We ran transition-state theory on r2SCAN+rVV10 on butanethiol adsorbed on α-cristobalite SiO2(101) with a surface OCH3 density of 4.9 nm⁻² (in-plane cell area 1.63 nm², pressure of the gas 10 Pa) (remark: not checked against measurements) and found that its log10 θeq of the intact molecule at 250 °C, neglecting reactions is -8.9.

When MoO2Cl2 adsorbed on a full inhibitor layer of pyridine (bound by pyridine → pyridine*; 2.5 per nm²) on bare Ru(0001) (1.57 nm² cell, gas at 10 Pa) is calculated with transition-state theory on rev-vdW-DF2//r2SCAN+rVV10 (remark: not checked against measurements; the inhibitors move aside, over an unknown barrier; with estimated vibrations), the log10 θeq of the intact molecule at 400 °C, neglecting reactions is -0.4.